crystal; symmetry; system; theory; remark; volume change (at 12% compressive strain) [%]; volume change (at 14% compressive strain) [%]; volume change (at 16% compressive strain) [%]
TiAl; P4/mmm; L10 structure, in compression along [100], other stresses relaxed; r2SCAN meta-GGA; run without spin, though a magnetic state lies lower at the highest stress; -2.7; -2.8; -2.7